Calculated properties

Formula & System & Theory & Remark & Isotropic HFCC of ²⁹Si [MHz] & Anisotropic ²⁹Si hyperfine constant b (A∥ = a + 2b) [MHz] \\
\hline
c-Si & $\mathrm{In_{Si}}$-$\mathrm{C_{i}}$ associate, charge 0, spin 1/2, about Cs symmetry, nucleus: Si with 1 C at 1.80 Å, 3 Si at 2.33 to 2.48 Å and 1 In at 3.02 Å, 1.8 Å from the atom with the most spin & HSE06 & sensitive to the k-mesh; rough, as it's sensitive to the k-mesh; the isotropic part lacks core polarization & 36.7 & -1.15 \\
zinc-blende SiC & point defect $\mathrm{V_{C}}$, 3C polytype, charge +1, spin 1/2, about Cs symmetry, nucleus: Si with 3 C at 1.86 to 1.90 Å, 3.22 Å from the atom with the most spin, mean of 2 alike & HSE06 & the isotropic part lacks core polarization & -116 & -16.9 \\